## Co11Cu3 (space group No. 187), point defect Au_{Co} (site 1 of 6), x_Au = 3.03%
r2SCAN meta-GGA results
density of electronic states g(E) within roughly 0.4 eV on either side of the Fermi level: 0.699 states/eV per atom
spin polarization ratio near the Fermi energy: -61.91 %
total magnetization of the cell: 55.49 Bohr magnetons
maximum local spin moment: 1.885 Bohr magnetons

## FeNiSe4 (space group P21/c)
PBEsol+DMFT results
calculated E_gap: 0.00 eV

## Hf2TiNi (space group No. 123)
TM results
remark: doubtful: it includes the strain energy of another functional's geometry
formation energy per atom: -0.18 eV per atom

## Rb2TiBrCl5 (space group No. 107)
HSE06 hybrid DFT results
volume: 29.9 Å³/atom

## RbMgIrCl6(11-20) surface (space group No. 149), 9.4 Å thin film
HSE06 hybrid DFT results
calculated E_gap: 2.45 eV

## IrPtNi3Al5(110) surface (space group No. 99), 8.2 Å thin film
DFT (PBEsol) results
E_vac − E_F: 4.87 eV

## SrAu3Zn2 (space group P6/mmm), Ga substituting for Zn, 1 in 12
r2SCAN meta-GGA results
length of lattice vector a: 5.866 angstrom
c-axis length: 4.061 angstrom
average nearest-neighbor distance at the 6-coordinate dopant site: 2.650 angstrom
volume change per atom: 0.247 %

## HfTiSnS6 (space group No. 156), vanadium incorporated on the Hf sublattice, 1 of 4 replaced
HSE06+D3(BJ) results
calculated largest energy gap near the Fermi level: 0.795 eV
total magnetization of the cell: 1 Bohr magnetons
maximum local spin moment: 1.495 Bohr magnetons